Calculated properties

With DD-RSH-CAM, we obtain for Zr replacing La in Cu<sub>3</sub>La<sub>3</sub>Sb<sub>4</sub> (I-43d, cubic) an E(+/0) - E<sub>VBM</sub> of 0.32 eV and an E<sub>CBM</sub> - E(+/0) of 0.00 eV.

With hybrid DFT (HSE06), we obtain for N replacing S in BiGa<sub>2</sub>S<sub>4</sub> (P4/nnc, tetragonal) (remark: further charges may be stable) an E(+/-) - E<sub>VBM</sub> of 0.69 eV and an E<sub>CBM</sub> - E(+/-) of 2.61 eV.

With r²SCAN with HSE06 band edges, we obtain for a N-site vacancy in GaNOZn (Pca2<sub>1</sub>, orthorhombic) (remark: further charges may be stable) an E(3+/+) - E<sub>VBM</sub> of 0.62 eV, an E<sub>CBM</sub> - E(3+/+) of 2.06 eV, an E(+/0) - E<sub>VBM</sub> of 2.65 eV and an E<sub>CBM</sub> - E(+/0) of 0.03 eV.

With r²SCAN+rVV10 with HSE06 band edges, we obtain for a Te-site vacancy in HgTe<sub>3</sub>Zn<sub>2</sub> (Cc, monoclinic) (crystallographic site 4a located at 0.14, 0.09, 0.39) an E(2+/0) - E<sub>VBM</sub> of 0.34 eV, an E<sub>CBM</sub> - E(2+/0) of 1.10 eV, an E(0/2-) - E<sub>VBM</sub> of 0.85 eV and an E<sub>CBM</sub> - E(0/2-) of 0.59 eV.